First-principles data

Crystal  Space group  Functional  Calculated direct band gap [eV]
As₂O₃Se₂Sr₂  Fdd2  HSE06  2.98